Formula; Symmetry; Functional; Result
Cu4GaGe; Imma, orthorhombic; r2SCAN; "intensity reflection coefficient at 450 nm 59 %; intensity reflection coefficient at 550 nm 60 %; intensity reflection coefficient at 633 nm 67 %; intensity reflection coefficient at 650 nm 70 %"
PtAsP; P21/c, monoclinic; r2SCAN; "opaque-surface solar absorptance α_sol 52 %; visible light transmittance of a 10 nm film 17 %; width of the hyperbolic frequency range 0.00 eV; mean imaginary part of the interband dielectric function from 800 to 2500 nm 2.1"
Rb2VTe3; P-1, triclinic; r2SCAN+rVV10 shifted to the HSE06 gap; "index of refraction at 589 nm for light polarized 30° from the c-axis 2.40; refractive index at 589 nm in a direction 10° from the a axis 2.46; refractive index at 589 nm for light polarized at 40° to b 3.18"
Ba2LaTi3O9; Cmmm; r2SCAN+U; "elastic tensor component C11 329 GPa; elastic tensor component C12 109 GPa; elastic tensor component C13 118 GPa; elastic tensor component C22 320 GPa; elastic tensor component C23 121 GPa; elastic tensor component C33 322 GPa"
C3H13Cl2N3OPt; P-1, triclinic; r2SCAN+rVV10 shifted to the HSE06 gap; "photon energy hν at the 1 per micron onset of direct absorption 4.81 eV; computed absorption edge offset above Eg 1.40 eV; photon energy hν at the 10 per micron onset of direct absorption 5.33 eV; linear absorption coefficient (direct transitions, 589 nm) 0.00 per μm; photovoltaic efficiency limit of a 0.5 μm film from direct optical transitions 0.0 %"
SrEuCu2S2F2; P4mm; r2SCAN; "electron DOS effective mass 0.22 m_0; effective density of states at the conduction band edge at 300 K 2.6e+18 cm^-3; spacing of the two lowest conduction bands in the spin channel of the CBM 0.43 eV; energy of the opposite-spin conduction band minimum above the CBM 0.19 eV; valence-band density-of-states effective mass 29 m_0; effective density of states in the valence band at 300 K 3.8e+21 cm^-3"
K2LiAsF6; Fm-3m, cubic; r2SCAN; me* 1.80 m_0
RhCuZn3; Cmcm, orthorhombic; r2SCAN; "Fermi-level DOS projected onto Rh 4d orbitals (per eV per Rh atom) 0.38; Fermi-level DOS projected onto Cu 3d orbitals (per eV per Cu atom) 0.066; Fermi-level DOS projected onto Zn 3d orbitals (per eV per Zn atom) 0.008"
ScMg2In; Cmcm, orthorhombic; r2SCAN; "zz component of the Sc electric-field-gradient tensor in its principal axis system -1.05 ×10²¹ V/m²; ηQ(Sc) 0.60; absolute value of eQV_zz/h at the scandium nucleus 5.59 MHz; maximum scandium nuclear quadrupole resonance (NQR) frequency 1.15 MHz; zz component of the Mg electric-field-gradient tensor in its principal axis system 0.81 ×10²¹ V/m²; ηQ(Mg) 0.32"
K10O3I4; I4/mmm, tetragonal; r2SCAN+rVV10 shifted to the HSE06 gap; "index of refraction at 589 nm for light polarized perpendicular to the c-axis 1.77; refractive index for 589 nm light polarised parallel to the c-axis 1.78"
Ba2CuZnO4; P4/mmm, tetragonal; r2SCAN; B0 74 GPa
Ba3TeO4Br2; Amm2; r2SCAN+rVV10; "average atomic basin volume of barium from Bader analysis 25.4 Å^3; average atomic basin volume of tellurium from Bader analysis 20.8 Å^3; average atomic basin volume of bromine from Bader analysis 38.5 Å^3; average atomic basin volume of oxygen from Bader analysis 15.3 Å^3"
W8Cr; I4/mmm; r2SCAN; N(EF) 0.39 per eV per atom
Mg3CuAu4; P4/mmm, tetragonal; r2SCAN; "interband contribution to ε2 at 0.5 eV 96; interband contribution to ε2 at 0.75 eV 34; interband contribution to ε2 at 1 eV 29; interband contribution to ε2 at 1.25 eV 27; interband contribution to ε2 at 1.5 eV 20; interband contribution to ε2 at 2 eV 10"
K17Fe5O16; Cm, monoclinic; r2SCAN+U; elastic tensor component C46 -2.3 GPa
magnesium telluride (MgTe); Pmmn, orthorhombic; r2SCAN+rVV10; "average atomic basin volume of magnesium from Bader analysis 7.6 Å^3; average atomic basin volume of tellurium from Bader analysis 61.8 Å^3"